GB diffusion of Au in the Σ5 (210)[001] symmetric tilt GB of fcc Rh / RPBE (remark: the same calculation in r2SCAN missed its lab check) / migration barrier of the Au_Rh–V_Rh complex in the [001] direction: 1.43 eV / migration barrier of the Au_Rh–V_Rh complex in the [1-20] direction: 1.58 eV / Au interstitial(cy) migration barrier along [001]: 1.36 eV / Au interstitial(cy) migration barrier along [1-20]: 1.88 eV